First-principles data

FeCoMn2 (space group F-43m), under biaxial strain of +2% in the (111) plane by MACE-MPA-0 (machine-learned potential) → volume per atom 11.6 Å^3/atom
SnSiGe2 (space group I-42d), +1% uniaxial strain along [001] by PBE → frequency of the lowest Γ-point optical mode (negative values denote imaginary frequencies) 64.86 cm⁻¹
Ta4VC5 (space group R-3m) by SevenNet-l3i5 (machine-learned potential) → formation energy -0.59 eV per atom
AlB2N3 (space group Cmc21), -0.8% biaxial strain in the (010) plane by MACE-MPA-0 (machine-learned potential) → elastic strain energy 1.669 meV atom⁻¹, mean biaxial stress (tension positive) -4.577 GPa